## BaLa₂O₅Zn in I4/mcm
r2SCAN results
bulk modulus divided by modulus of rigidity: 1.99
longitudinal wave speed cL: 5.41 km s⁻¹
transverse wave speed cT: 2.97 km s⁻¹
mean sound speed: 3.31 km s⁻¹
θ_Debye: 396 K
glass limit of κ_lat: 1.0 W/mK

## S₄SnTi in P2/m
r²SCAN+rVV10 results
bulk modulus divided by modulus of rigidity: 1.64
longitudinal wave speed cL: 4.19 km s⁻¹
transverse wave speed cT: 2.43 km s⁻¹
mean sound speed: 2.70 km s⁻¹
θ_Debye: 289 K
glass limit of κ_lat: 0.65 W/mK